Calculated properties

| formula | symmetry | experimental value | method | result |
|---|---|---|---|---|
| GdVB4 | P6/mmm, no. 191 | - | r2SCAN | average volume per atom 9.8 Å3/atom |
| Ca2Pt3Si5 | Ibam, no. 72 | - | r2SCAN | magnetic moment per atom 0.00 μB/atom |
| Ni3I2O12 | P-3, no. 147 | - | r²SCAN+U | density 5.21 g cm⁻³; formation energy with respect to competing phases 101 meV/atom |
| EuSeO3 | P-1 | - | HSE06 | E_form -1.87 eV/atom |
| Be6C2N | I4/mmm, no. 139 | - | r2SCAN | magnetic moment per atom 0.00 μB/atom |
| Sc6Be16Si7 | P-6 | - | r2SCAN | magnetic moment per atom 0.00 μB/atom |
| YNb2Si2 | P4/mbm, no. 127 | - | r2SCAN | average volume per atom 18.3 Å3/atom |
| Sc2Ga2Te5 | P3m1 | - | HSE06 | calculated energy gap 0.61 eV |
| Rb3MoBr6 | P6322, no. 182 | - | r²SCAN+rVV10 | magnetic moment per atom 0.00 μB/atom |
| CaMg4O5 | C2/m, no. 12 | - | r2SCAN | modulus of rigidity 110.2 GPa; Young's modulus of elasticity 265 GPa |
| TeOF2 | P41 | - | r²SCAN+rVV10 | E_form -1.86 eV/atom |
| Ra2AcTaO6 | I4/m, no. 87 | - | HSE06 | calculated energy gap 4.99 eV |
| La4Mg2PdGe3 | Immm, no. 71 | - | r2SCAN | calculated energy gap 0.00 eV |
| Pb4CuO5 | P422, no. 89 | - | r2SCAN | highest magnetic moment on any atom 0.55 μB; magnetisation μ0M 0.00 T; ferromagnetic stabilization energy relative to the lowest competing magnetic order -81 meV per magnetic atom |
| Mo2(SO4)3 | R-3 | - | r2SCAN | average volume per atom 13.9 Å3/atom |
| Pd5Br2Cl8 | C2/m, no. 12 | - | r²SCAN+rVV10 | strongest IR peak position 318 cm-1; band strength A of the most intense infrared absorption 423 km/mol per formula unit; summed intensity of all IR-active modes per unit volume 2.37 km/mol per Å³; IR intensity ratio I_max/ΣI 51 %; highest zone-centre vibrational wavenumber excluding the longitudinal-optical (LO) shift 336 cm-1 |
| rock-salt ScSb | - | cohesive energy 774 kJ/mol (heats of formation) | r²SCAN+rVV10 | density 5.50 g cm⁻³; atomisation energy per atom 4.64 eV/atom; density of states at the Fermi energy 0.146 per eV per atom |
| Na2LiBe3As3 | R3m, no. 160 | - | r²SCAN+rVV10 | E_form -0.51 eV/atom |
| La2ScAlO6 | P21/c, no. 14 | - | r2SCAN | modulus of rigidity 97 GPa; Young's modulus of elasticity 246 GPa |
| LuB2O4F | Amm2, no. 38 | - | r2SCAN | density 4.72 g cm⁻³; atomisation energy per atom 6.73 eV/atom |
| Ca3AsHCl2 | P4/mmm, no. 123 | - | r²SCAN+rVV10 | average volume per atom 25.7 Å3/atom |
| Fe3CoB2 | Fmm2, no. 42 | - | PBE | E_form -0.30 eV/atom |
| ScUO4 | C2/c, no. 15 | - | HSE06 | calculated lowest direct bandgap 2.70 eV |
| KNa2BiF6 | Pmn21, no. 31 | - | an optimally tuned hybrid with spin-orbit coupling | calculated energy gap 7.82 eV |